{"formula": "ZnInAlTe₃Se", "sg": "P1", "xc": "r2SCAN+rVV10", "effective mass of electrons [m_e]": 0.44}
{"formula": "TlGeBrF2", "sg": "P21/m", "xc": "r2SCAN+rVV10", "effective mass of electrons [m_e]": 0.63}
{"formula": "beta-AgIO₃", "xc": "r2SCAN+rVV10", "effective mass of electrons [m_e]": 1.10}
{"formula": "Cs2Tb2HfTe6", "sg": "C2/m", "xc": "r2SCAN+rVV10", "effective mass of electrons [m_e]": 0.57}
{"formula": "Ca₂ZnSbAs", "sg": "P2₁/m", "xc": "r2SCAN+rVV10", "effective mass of electrons [m_e]": 0.66}
{"formula": "MgMnFeO₄", "sg": "P4₁22", "xc": "r2SCAN+U", "effective mass of electrons [m_e]": 0.96}
{"formula": "Li3Mg5PbSb3", "sg": "R3m", "xc": "r2SCAN+rVV10", "effective mass of electrons [m_e]": 0.30}
{"formula": "PbOsF₆", "sg": "P-1", "xc": "r²SCAN", "effective mass of electrons [m_e]": 32.00}
{"formula": "Rb2Tl2CdF6", "sg": "C2/m", "xc": "r²SCAN", "effective mass of electrons [m_e]": 0.55}
{"formula": "Pb₂CdS₃", "sg": "Imm2", "xc": "r2SCAN+rVV10", "effective mass of electrons [m_e]": 0.23}
{"formula": "RbNpTiO₅", "sg": "C2/c", "xc": "r²SCAN", "effective mass of electrons [m_e]": 3.90}
{"formula": "Zn2InSbO6", "sg": "R3", "xc": "r²SCAN", "effective mass of electrons [m_e]": 0.24}
{"formula": "Mg₂Mn₂Ta₂O₉", "sg": "P-3c1", "xc": "r2SCAN+U", "effective mass of electrons [m_e]": 1.70}
{"formula": "K4GeBr6", "sg": "P4/mnc", "xc": "r2SCAN+rVV10", "effective mass of electrons [m_e]": 3.30}
{"formula": "C₁₈H₁₆Ge", "sg": "C2/c", "xc": "r2SCAN+rVV10", "effective mass of electrons [m_e]": 14.00}
{"formula": "perovskite CaTcO₃", "xc": "r²SCAN", "effective mass of electrons [m_e]": 0.68}
{"formula": "Cr4O3F9", "sg": "P1", "xc": "r2SCAN+U", "effective mass of electrons [m_e]": 8.70}
{"formula": "SrCr₃(P₂O₇)₂", "sg": "P2₁/c", "xc": "r2SCAN+U", "effective mass of electrons [m_e]": 29.00}
{"formula": "C₆H₆CuIN₂O", "sg": "P2₁/c", "xc": "r2SCAN+rVV10", "effective mass of electrons [m_e]": 34.00}
{"formula": "CsTl₂MgCl₅", "sg": "Immm", "xc": "r2SCAN+rVV10", "effective mass of electrons [m_e]": 0.97}
{"formula": "LiSrP₃O₉", "sg": "P-1", "xc": "r²SCAN", "effective mass of electrons [m_e]": 0.54}
{"formula": "SrMgVF6", "sg": "P-31c", "xc": "r2SCAN+U", "effective mass of electrons [m_e]": 0.56}
{"formula": "C₁₉H₁₆O₂", "sg": "P-1", "xc": "r2SCAN+rVV10", "effective mass of electrons [m_e]": 4.90}
{"formula": "Y₂Ti₄O₁₁", "sg": "C2/c", "xc": "r²SCAN", "effective mass of electrons [m_e]": 11.00}
{"formula": "C₈H₁₅FN₆O₄S", "sg": "P-1", "xc": "r2SCAN+rVV10", "effective mass of electrons [m_e]": 5.90}
{"formula": "C₁₃H₁₅BrNO₅Re", "sg": "P-1", "xc": "r2SCAN+rVV10", "effective mass of electrons [m_e]": 13.00}
{"formula": "InSb₂O₄Br", "sg": "P4/mmm", "xc": "r²SCAN", "effective mass of electrons [m_e]": 0.27}
{"formula": "CsHoSnCl₆", "sg": "P312", "xc": "r2SCAN+rVV10", "effective mass of electrons [m_e]": 2.40}
{"formula": "C₈H₇CdFO₆", "sg": "P-1", "xc": "r2SCAN+rVV10", "effective mass of electrons [m_e]": 6.10}
{"formula": "Sn₂SiS₄", "sg": "P2₁/c", "xc": "r2SCAN+rVV10", "effective mass of electrons [m_e]": 0.78}
{"formula": "K₄La₃CeS₈", "sg": "R-3m", "xc": "r2SCAN+rVV10", "effective mass of electrons [m_e]": 1.70}
{"formula": "tetragonal CsAuBr₃ perovskite", "sg": "I4/mmm", "xc": "r2SCAN+rVV10", "effective mass of electrons [m_e]": 0.18}